First-principles data

Q: What does r²SCAN give for an In atom (neighbours O at 2.05, 2.07, 2.08 and 2.30 Å; nearest metal Zn at 2.86 Å; 2.09 Å from the defect) at an O vacancy (charge +1; the missing O was bonded to 2 In and 1 Zn; nearest metals Zn at 1.7 Å, In at 2.1 Å, In at 2.1 Å, Zn at 2.9 Å and Zn at 3.2 Å) in amorphous InZnO_x (In/Zn = 1/2) (remark: a learned potential made the glass; this form is never the stable one in HSE06)?
A: The s-channel spin population in the atom's projector augmented-wave sphere is 0.022 electrons, the on-site p spin magnetisation within the PAW radius is 0.032 electrons and the d contribution to the atomic spin moment inside the PAW sphere is 0.011 electrons.

Q: What does ωB97M-V//ωB97X-D3(BJ) give for the Fe(CO)4⁺ + PH3 + 2e⁻ channel in electron ionization of gas-phase Fe(CO)4(PH3) (remark: not checked against measurements; far from the other functionals; the double hybrid and the other functionals disagree; a ground state's spin is unsure)?
A: The thermodynamic threshold energy at 0 K is 8.09 eV.

Q: What does rev-vdW-DF2 give for *IrF6 → *IrF5 + *F on Ir(111) predosed with silicon to 7.8 atoms nm⁻² (1.03 nm² cell) (remark: this method missed its lab check on clean surfaces' barriers; the surface itself rearranges; further bonds break past the saddle)?
A: The apparent activation energy relative to the gas-phase reactant is -4.49 eV.

Task: estimate the r²SCAN+rVV10 result for zinc blende AlN with Mg on 8.33% of the cation sites and Zr on 8.33% of the cation sites (stress-free, one quasi-random Al40Mg4Zr4N48 cell) (remark: not checked against measurements).
Answer: a-axis length 4.443 Å

Q: What does PBEsol (partly with r²SCAN force constants) + T-matrix and Boltzmann transport give for P on Ga's site in zinc-blende GaAs [F-43m] (charge +2, no free-carrier scattering, 1e20 defects/cm³) (remark: the same calculation in r2SCAN missed its lab check on dopants that give free carriers)?
A: The lattice thermal conductivity κL at 300 K in the mass-only approximation for defect scattering is 32.9 W/(m·K).

Q: What does HSE06 ΔSCF give for an O atom (bonded to 2 Si at 1.66 to 1.68 Å with an angle of 120°; 1.5 Å from the defect's centre; 0.3 Å into the Si from the interface) at a Si vacancy (charge 0; 1.0 Å into the Si from the interface) in a stack of Si(110)–SiO2 interface (remark: atoms' shifts narrowly missed their lab check; one small model of the interface; atoms move off their sites; includes this model's interface dipole)?
A: The O 1s binding energy shift relative to the average inside the defect-free amorphous SiO2 is -0.86 eV.

Q: What does PBEsol ΔSCF on r²SCAN+rVV10 geometries give for a surface Ru atom (bonded to 6 Al and 4 Ru, and to Mo of the adsorbate; 0.3 Å below the adsorbate-free surface's top heavy atom) beside intact adsorbed MoF6 on bare RuAl(110) (coverage 1.00 per nm²) (remark: its lab check passed, but had no case like this; partly dissociated, with a bond stretched by over 18%; at best metastable, as a reacted form is lower)?
A: The ΔEB(Ru 3d5/2) relative to the substrate line is 0.51 eV.

Task: estimate the RPBE on rescaled PBEsol geometries result for a free-standing 0.39 nm thick (100) film of platinum [Fm-3m, No. 225] (2 atomic layers, 300 K, current along [011]) (remark: not checked against measurements).
Answer: ballistic Landauer conductance per width 8.16 G₀/nm, ballistic conductance normalised to cross-sectional area 1.58 ×10¹⁵ S/m², ballistic conductance per unit area relative to bulk 0.788 and (σ/τ)/(σ/τ)_bulk at equal constant τ 0.569

Q: What does rev-vdW-DF2//PBE0-D3(BJ) give for the gas-phase reaction Si(CH3)3(N(CH3)2) → Si(CH2)(CH3)(N(CH3)2) + CH4 (remark: the same calculation in ωB97M-V missed its lab check on main-group barriers)?
A: The enthalpy of activation at 298 K for a single step is 314.9 kJ mol⁻¹.

Task: estimate the HSE06 on r²SCAN geometries result for an O atom (bonded to 3 Ga; 2.87 Å from the defect) at interstitial H (charge -1; as H on metal; nearest metals Ga at 1.5 Å, Ga at 1.9 Å, Ga at 3.1 Å, Ga at 3.6 Å and In at 3.8 Å) in non-crystalline In–Ga–Zn oxide with [In]:[Ga]:[Zn] = 2:3:1 (remark: such values missed their lab check; a learned potential made the glass; usually not the lowest form at this charge; includes a lasting rearrangement of the glass).
Answer: nuclear quadrupole coupling constant C_Q of ¹⁷O 5.61 MHz

Task: estimate the B2GP-PLYP-D3(BJ)//ωB97X-D3(BJ) result for the gas-phase dissociative ionization e⁻ + triaz → (CH3)2CHNNNC(CH3)2 + H⁺ + 2 e⁻ (parent molecule: the neutral radical of the 1,3-diisopropyltriazenido ligand) (remark: not checked against measurements).
Answer: thermodynamic threshold energy at 0 K 14.90 eV

Q: What does DD-RSH-CAM give for Hf_Al in ordered Ga0.125Al0.875N [Cm, No. 8] (an ordered alloy, on the 4b site with 4 N neighbours at a mean 1.89 Å) (remark: spin-orbit coupling matters here, and is left out; less sure for a partly filled d or f shell; a charge may not be stable; a lower state may be missing; this method missed its lab check)?
A: The (0/2-) thermodynamic transition level above the valence band edge is 5.86 eV and the (0/2-) thermodynamic transition level below the conduction band edge is 0.13 eV.

Task: estimate the HSE06 on r²SCAN geometries result for an In atom (bonded to 5 O and 1 H; to 5 O without the defect; 2.34 Å from the defect) at interstitial H (charge -1; as H on metal; nearest metals In at 1.9 Å, In at 2.3 Å, Ga at 3.2 Å, In at 3.2 Å and In at 3.3 Å) in a-InGaZnO4 (low density, 5.53 g/cc) (remark: such values missed their lab check, which had only other elements; a learned potential made the glass; usually not the lowest form at this charge).
Answer: ¹¹⁵In quadrupolar coupling constant C_Q -366 MHz

Task: estimate the ωB97X-D3(BJ) result for the reactant complex (RC) of the protolysis CuCl(g) + H2O2(g) → Cu(OOH)(g) + HCl(g) (singlet).
Answer: r_Cu–Cl (bond cleaved in the reaction) 2.08 Å, Mayer bond order of the Cu–Cl bond broken in the reaction 0.97, r_H–O (bond cleaved in the reaction) 0.97 Å, Mayer bond order of the H–O bond broken in the reaction 0.95, d(Cu–O) for the bond formed by the reaction 1.98 Å and Cu-O Mayer bond order (bond formed by the reaction) 0.35

Task: estimate the PBE0-D3(BJ)/SMD//B3LYP-D4 with no outer waters result for the aqueous conversion of [Cu(C3H10N2)(H2O)3]²⁺ (square pyramidal, doublet, ligand bound by 2 amine N) to [Cu(C3H10N2)(H2O)2]²⁺ (square planar, doublet, ligand bound by 2 amine N) (balanced by liquid water; ligand, in any protonation state: 1,3-diaminopropane) (remark: not checked against measurements; a structure keeps a stray imaginary mode).
Answer: standard Gibbs energy change at 25 °C 9.1 kJ mol⁻¹

Q: What does r²SCAN give for a Ge dangling bond (backed by two Ge and one Si) with added H near the interface of SiO2 on relaxed Si0.25Ge0.75(001) (0.5 Å into the Si0.25Ge0.75 from interface 2) (remark: one site in one model; shallow levels aren't counted; a lower structure may be missing)?
A: The stable charge state q for EF anywhere in the Si0.25Ge0.75 band gap is 0.00 e.

Task: estimate the HSE06 (partly with r²SCAN force constants) + T-matrix and Boltzmann transport result for N_C in cubic diamond (carbon) (charge -1, no free-carrier scattering, 1e20 defects/cm³) (remark: the same calculation in r2SCAN missed its lab check on dopants that give free carriers; from a small supercell, whose images affect the defect strongly).
Answer: phonon thermal conductivity at 200 K 2070 W/(m·K), phonon thermal conductivity at 400 K 778 W/(m·K) and phonon thermal conductivity at 600 K 600 W/(m·K)

Q: What does r²SCAN on r²SCAN+rVV10 geometries give for an O atom (bonded to H and C) of intact adsorbed acetic acid on bare α-Al2O3(0001) (coverage 0.73 per nm²) (remark: at best metastable, as a reacted form is lower)?
A: The Bader atomic charge q(O) in the electronic ground state is -1.19 e.

Q: What does r²SCAN give for an In atom (bonded to 6 O; 3.61 Å from the defect) at interstitial H (charge -1; as H on metal; nearest metals Zn at 1.6 Å, Zn at 1.7 Å, In at 3.0 Å, Zn at 3.3 Å and In at 3.4 Å) in amorphous InZnO_x (In/Zn = 2/1) (remark: such values missed their lab check, which had only other elements; a learned potential made the glass; usually not the lowest form at this charge)?
A: The ¹¹⁵In quadrupolar coupling constant C_Q is -227 MHz and the electric-field-gradient (EFG) asymmetry η is 0.55.

Task: estimate the r²SCAN + Boltzmann transport with a constant relaxation time result for Ca1 Ni2 P2 [I4/mmm, No. 139] (r2SCAN structure) (remark: this method missed its lab check on Hall coefficients for a constant mean free path).
Answer: ordinary RH (B ∥ a, B → 0, 295 K) -0.489 ×10⁻¹⁰ m³/C, ordinary Hall coefficient R0 in the low-field limit (T = 295 K, H ∥ c, negative for electrons) 0.396 ×10⁻¹⁰ m³/C and ordinary ⟨RH⟩ (295 K, B → 0, orientation average) -0.194 ×10⁻¹⁰ m³/C

Task: estimate the rev-vdW-DF2 result for a single substitutional Ru impurity in the surface plane of W(100) (remark: this method missed its lab check on pure metals).
Answer: reaction energy ΔE for host + Ru(s) → Ru-substituted host + W(s) -0.62 eV and E_seg (vs. equivalent site 4.6 Å deep, negative when this site is preferred) -1.18 eV

Q: What does r²SCAN + transition-state theory with a kT/h prefactor give for oxygen vacancy near the a-Al2O3/a-InGa3Zn2O8 interface (1.1 Å into the amorphous InGa3Zn2O8 from interface 1, total charge +2, reaction: H in the O vacancy + H on a nearby anion → the vacancy + H2) (remark: one path at one site in one model; not checked against measurements)?
A: The log10(k_rev/s⁻¹) with zero-point energy correction at 125 °C is 4.5 and the log10(k_rev/s⁻¹) with zero-point energy correction at 400 °C is 8.2.

Task: estimate the PBEsol ΔSCF on r²SCAN+rVV10 geometries result for an F atom (bonded to Si of the surface) of reacted SiMe3F (split into C3H9Si (on Si) and F (on Si)) on bare NiSi(010), in the setting Pnma, whose b is the shortest axis (coverage 0.89 per nm²) (remark: its lab check passed, but had no case like this; the thin slab distorts; the surface is metastable, as it has a lower form; other products may be lower).
Answer: F 1s BE (vs. EF, one-point calibration to experiment) 685.15 eV

Q: What does r²SCAN-D4//ωB97X-D3(BJ) give for the gas-phase dissociative ionization e⁻ + LaCl2(NEtMe) → LaCl(NEtMe) + Cl⁺ + 2 e⁻ (remark: not checked against measurements)?
A: The thermodynamic threshold energy at 0 K is 18.39 eV.